{"compound": "orthorhombic CeAuOS", "space_group": "Cmme", "method": "DFT-PBEsol", "calculated density [g/cm³]": 9.129, "average distance from each atom to its closest neighbor [Å]": 2.370, "unit-cell edge length a [Å]": 5.529, "b lattice parameter [Å]": 5.616, "c-axis length [Å]": 9.025, "⟨d⟩ from the Ce site to its 4 NNs [Å]": 2.325}
{"compound": "tetragonal Ta8Mg", "space_group": "I4/mmm", "method": "DFT-r2SCAN", "calculated density [g/cm³]": 14.86, "average distance from each atom to its closest neighbor [Å]": 2.843, "unit-cell edge length a [Å]": 9.813, "c-axis length [Å]": 3.416, "⟨d⟩ from the Mg site to its 14 NNs [Å]": 3.089}